Simulation summary

crystal & space group & functional & remark & piezoelectric strain coefficient (d11) [pC/N] & piezoelectric strain coefficient (d14) [pC/N] & piezoelectric strain coefficient (d15) [pC/N] & piezoelectric strain coefficient (d22) [pC/N] & piezoelectric strain coefficient (d31) [pC/N] & piezoelectric strain coefficient (d33) [pC/N] \\
\hline
FeSb3(PO4)6 & R3 & r2SCAN+U and HSE06 & signs depend on the cell's orientation & 0.2 & 1.0 & -0.9 & -0.1 & 0.1 & -0.7 \\